CrRuO3 (R3c) / vdW-DF-cx (remark: not the ground state) / maximum atom-resolved spin moment: 2.100 μB